Computed values

Na2ZnGe in No. 63; r2SCAN; imaginary part of the interband dielectric function at 0.5 eV 1.8; imaginary part of the interband dielectric function at 0.75 eV 2.2; imaginary part of the interband dielectric function at 1 eV 3.4; imaginary part of the interband dielectric function at 1.25 eV 4.1; imaginary part of the interband dielectric function at 1.5 eV 9.6; imaginary part of the interband dielectric function at 2 eV 18
NaEu(C2O4)(SO3)·3H2O in P-1; r²SCAN+rVV10 shifted to the HSE06 gap; long-wavelength index of refraction 1.69; electronic contribution to the dielectric constant 2.85; n(589 nm) 2.02; long-wavelength birefringence 0.088; 589 nm birefringence 0.526; optical absorption edge at 1 μm⁻¹ (direct transitions only) 2.22 eV
K3PdRh3O8 in No. 166; r²SCAN + spin-orbit coupling; SOC-induced valence-band spin splitting 0.00 meV; k-linear spin-splitting coefficient of the valence band 0.00 eV Å; magnitude of the conduction-band spin splitting 0.00 meV; conduction band spin splitting parameter αc 0.00 eV Å
Sr6CaSn3N2 in No. 65; r2SCAN; electric field gradient Vzz at Ca -8.19 ×10²¹ V/m²; calcium electric field gradient (EFG) asymmetry parameter 0.03; Ca NQCC (absolute value) 8.08 MHz; Ca NQR frequency ν_NQR (highest line) 1.73 MHz; electric field gradient Vzz at N 0.74 ×10²¹ V/m²; nitrogen electric field gradient (EFG) asymmetry parameter 0.32